First-principles data

[r2SCAN meta-GGA] HfCu2Ga2 in I4/mmm: hafnium electric field gradient (V_zz) = 11.9 ×10²¹ V/m², asymmetry parameter of the electric field gradient at Hf = 0.00, unsigned quadrupole coupling constant (QCC) of Hf = 970 MHz, highest-frequency Hf NQR line = 208 MHz, copper electric field gradient (V_zz) = 0.33 ×10²¹ V/m², asymmetry parameter of the electric field gradient at Cu = 0.00
[r2SCAN meta-GGA] Mg3Au4Ga4 in No. 71: gallium electric field gradient (V_zz) = -5.86 ×10²¹ V/m², asymmetry parameter of the electric field gradient at Ga = 0.73, unsigned quadrupole coupling constant (QCC) of Ga = 24.2 MHz, highest-frequency Ga NQR line = 13.1 MHz
[r2SCAN+U+rVV10] NaSn2VBr8 in No. 10: vanadium electric field gradient (V_zz) = -6.53 ×10²¹ V/m², asymmetry parameter of the electric field gradient at V = 0.51, unsigned quadrupole coupling constant (QCC) of V = 8.21 MHz, highest-frequency V NQR line = 1.71 MHz
[r2SCAN meta-GGA] Zr6FeNi in Amm2: iron electric field gradient (V_zz) = 4.48 ×10²¹ V/m², asymmetry parameter of the electric field gradient at Fe = 0.45, nickel electric field gradient (V_zz) = 6.51 ×10²¹ V/m², asymmetry parameter of the electric field gradient at Ni = 0.31, unsigned quadrupole coupling constant (QCC) of Ni = 25.5 MHz, highest-frequency Ni NQR line = 12.9 MHz
[r2SCAN meta-GGA] CdRuO4 in No. 13: cadmium electric field gradient (V_zz) = 5.80 ×10²¹ V/m², asymmetry parameter of the electric field gradient at Cd = 0.80, ruthenium electric field gradient (V_zz) = -10.1 ×10²¹ V/m², asymmetry parameter of the electric field gradient at Ru = 0.26, unsigned quadrupole coupling constant (QCC) of Ru = 112 MHz, highest-frequency Ru NQR line = 33.1 MHz
[r2SCAN+rVV10] Tl5InI6 in No. 12: indium electric field gradient (V_zz) = 0.086 ×10²¹ V/m², asymmetry parameter of the electric field gradient at In = 0.04, unsigned quadrupole coupling constant (QCC) of In = 1.60 MHz, highest-frequency In NQR line = 0.267 MHz
[r2SCAN meta-GGA] MgAg2Ga3 in Pmc21: magnesium electric field gradient (V_zz) = 0.32 ×10²¹ V/m², asymmetry parameter of the electric field gradient at Mg = 0.76, unsigned quadrupole coupling constant (QCC) of Mg = 1.53 MHz, highest-frequency Mg NQR line = 0.420 MHz
[r2SCAN meta-GGA] ScCdSn in Cmmm: scandium electric field gradient (V_zz) = 0.45 ×10²¹ V/m², asymmetry parameter of the electric field gradient at Sc = 0.13, unsigned quadrupole coupling constant (QCC) of Sc = 2.40 MHz, highest-frequency Sc NQR line = 0.514 MHz, tin electric field gradient (V_zz) = 20.9 ×10²¹ V/m², asymmetry parameter of the electric field gradient at Sn = 0.46
[r2SCAN+rVV10] (H3O)2SO4·6H2O in No. 9: sulfur electric field gradient (V_zz) = 0.51 ×10²¹ V/m², asymmetry parameter of the electric field gradient at S = 0.74, unsigned quadrupole coupling constant (QCC) of S = 0.850 MHz, highest-frequency S NQR line = 0.462 MHz
[r2SCAN meta-GGA] LaZn3Ga3 in No. 11: lanthanum electric field gradient (V_zz) = -3.00 ×10²¹ V/m², asymmetry parameter of the electric field gradient at La = 0.81, unsigned quadrupole coupling constant (QCC) of La = 15.0 MHz, highest-frequency La NQR line = 2.98 MHz
[r2SCAN+rVV10] C28H28CdCl2N8 in P-1: cadmium electric field gradient (V_zz) = 5.46 ×10²¹ V/m², asymmetry parameter of the electric field gradient at Cd = 0.43, chlorine electric field gradient (V_zz) = 5.45 ×10²¹ V/m², asymmetry parameter of the electric field gradient at Cl = 0.05, unsigned quadrupole coupling constant (QCC) of Cl = 10.8 MHz, highest-frequency Cl NQR line = 5.38 MHz
[r2SCAN+U] MgGa2VO6 in P1: magnesium electric field gradient (V_zz) = 0.97 ×10²¹ V/m², asymmetry parameter of the electric field gradient at Mg = 0.53, unsigned quadrupole coupling constant (QCC) of Mg = 4.65 MHz, highest-frequency Mg NQR line = 1.33 MHz, vanadium electric field gradient (V_zz) = 6.23 ×10²¹ V/m², asymmetry parameter of the electric field gradient at V = 0.18